Calculated properties

## CrPS4 (C2/m)
r²SCAN+rVV10 results
average bond length from P to its 4 closest atoms: 2.054 Å

## Hf2CrSi2 (P4/mbm)
r²SCAN+rVV10 results
DOS near E_F (about ±0.4 eV): 0.451 states/eV per atom

## NiV2F12 (P-1), sheet, 2 layers
DFT (r2SCAN) results
remark: doubtful
electron band mass: 8.39 m_0

## In4PAs3 (Pmn21), (100) surface, 4.3 Å film
DFT (r2SCAN) results
ionization potential (IP): 5.38 eV